Calculated properties

Formula	Space group	Case	Functional	Result	measured
chromium(III) oxide	R-3c	(01-12)-oriented surface	RPBE	E_ads(H) from RPBE 0.29 eV	-
PdBi	P63/mmc	(11-22)-oriented surface	RPBE	ΔE_ads(COOH) at the RPBE level -0.10 eV; ΔE_ads(HCOO) at the RPBE level -0.30 eV; E_ads(COOH) − E_ads(HCOO) (RPBE) 0.21 eV	-
Na3Fe5O9	C2/c	-	r2SCAN+U	incompressibility 95 GPa	-
Co5Pt4	I4/mmm	(110) surface	DFT-r2SCAN	work function φ 5.0 eV	-
Cu2Ta4O11	C2/c	-	DFT-r2SCAN	ε_STH − ε_VBM 0.40 eV; E_ST(h⁺) 0.11 eV	-
Sr5V3O13	P-6	-	DFT-r2SCAN	magnetic moment 0.0 μB per atom	-
HfZr2S6	P-31m	-	r2SCAN+rVV10	E_form -1.8 eV/atom	-
Cu4Pd12S7	I-43m	-	DFT-r2SCAN	shear modulus μ 44 GPa; E 120 GPa	-
RaSi2S5	Fd-3m	-	DFT-r2SCAN	magnetic moment 0.0 μB per atom	-
InSbO2F4	P21/c	-	DFT-HSE06	theoretical band gap E_g 2.6 eV	-
tricalcium uranate	P21/c	-	DFT-r2SCAN	theoretical band gap E_g 2.4 eV	-
Zr26Pd21Cu5Sn26	R3	-	DFT-r2SCAN	shear modulus μ 60 GPa; E 155 GPa	-
Li6InSn8Br24	C2	(1 1 0)-oriented surface	DFT-r2SCAN	surface energy 0.1 J m-2	-
ZnAl4Se3	Pmn21	-	r2SCAN+rVV10	shear modulus μ 23 GPa; E 60 GPa	-
Tc3Si	Immm	-	DFT-r2SCAN	density ρ 9.90 g/cm^3; energy above the convex hull of competing phases 32 meV atom⁻¹; E_coh 6.14 eV/atom; DOS at the Fermi level 0.63 per eV per atom	Tc3Si (phase not stated): density = 9.822 g/cm³ (X-ray)
Ca4NiHf3O12	P-1	-	r2SCAN+U	density ρ 6.53 g/cm^3; energy above the convex hull of competing phases 50 meV atom⁻¹	-
LiNbO3-type zinc metastannate	-	-	the study of doping limits (r2SCAN, against HSE06's band edges)	p-type pinning level E_pin − E_VBM 1.81 eV; n-type Fermi-level limit below E_C -0.87 eV	-
Y3NbO7	P1	-	DFT-HSE06	theoretical band gap E_g 4.6 eV	-
Zn2GaO2N	Cmc21	-	DFT-HSE06	magnetic moment 0.0 μB per atom	-
Cd16Be3SnS20	I-4	-	r2SCANh	magnetic moment 0.0 μB per atom	-
L12 YPt3	Pm-3m	(2 1 1)-oriented surface	DFT-r2SCAN	work function φ 4.2 eV	-
Rb2Mg2SbAs	P4mm	gap: HSE06, wavelength: 589, thickness: 500	DFT-r2SCAN	theoretical Kane energy at the minimum direct band gap 4.30 eV	-
Ba4Sr5Mn8TiO27	R3m	-	DFT-r2SCAN	E_form -2.7 eV/atom	-
Ti2WRu5B2	P4/mbm	(1 1 0)-oriented surface	DFT-r2SCAN	surface energy 2.9 J m-2	-